Calculations on a 2D sheet of ordered WS1.5Se0.5 (εxx = +3%, other strain components zero, x ∥ shortest lattice vector) with HSE06@PBE (remark: doubtful) yield an ionization energy of 5.57 eV.
Calculations on Sn2SbNbO6 (space group Pmm2) with DFT-r2SCAN (remark: doubtful: it includes the strain energy of another functional's geometry) yield an E_f of -1.55 eV per atom.
With MACE-MPA-0 (machine-learned potential), we obtain for Hf4CN3 (space group I4/mmm) (under 8 GPa) a mean atomic volume of 11.5 Å^3/atom.
With vdW-DF-C09, we obtain for Pb3AsPO8 (space group R3m) (under 2 GPa) an electron band mass of 0.57 m_0.
With DFT-PBE, we obtain for LiNbO3-type lithium tantalate (-2.4% isotropic strain within the (0001) plane) a strain perpendicular to the (0001) plane of 1.509 %.
Calculations on MgSnS2 (space group P-6m2) with B3LYP yield a calculated band-gap energy of 0.81 eV.
Calculations on AlGa4BN6 (space group P3m1) with DFT-PBEsol yield a ρ of 5.365 g/cm3, a mean NN distance of 1.836 Å, an a-axis lattice constant of 3.081 Å, a length of lattice vector c of 15.09 Å and an average distance from the Al site to its 4 nearest neighbors of 1.890 Å.
With DFT-PBE, we obtain for KNaPbN2 (space group P-4m2) (-0.75% uniaxial strain along [110]) (remark: doubtful) a DOS within ~0.2 eV of EF of 0.131 states/eV per atom.
Calculations on a 2D sheet of ZrS2 (zirconium disulfide) (under an in-plane biaxial strain of -2%) with DFT-PBE yield a mean NN distance of 2.555 Å, a thickness d from the bottommost to the topmost atom of 2.965 Å, a distance from zirconium to the closest atom in its first coordination shell of 2.555 Å and a longest Zr–X distance (X = first-shell neighbor) of 2.555 Å.
With rev-vdW-DF2, we obtain for KLiTe (space group P4/nmm) ((001) biaxial strain, ε∥ = +3%, ε⊥ = 0) (remark: doubtful) a hole conductivity effective mass (directional harmonic mean) of 0.531 m_0.
With DFT-PBE, we obtain for anduoite (ruthenium diarsenide) (-0.75% [010] uniaxial strain) (remark: without LO-TO splitting) a highest Γ-point phonon frequency of 296 1/cm.
With MACE-MPA-0 (machine-learned potential), we obtain for NiCuAl2 (space group P2/m) an E_f of -0.27 eV per atom.